First-principles data

Calculations on V_Si near the interface of SiO2 on the polar faces of 4H-SiC (3.2 Å from the SiO2/4H-SiC(0001) Si-face interface (interface 1), on the 4H-SiC side) with HISS (remark: one site in one model; the defect moves or rebonds away from this site; the same calculation in HSE06 missed its lab check) yield an E(+2/+1) − E_V in terms of the 4H-SiC valence band edge of 1.32 eV and an E(+1/-1) − E_V in terms of the 4H-SiC valence band edge of 2.01 eV.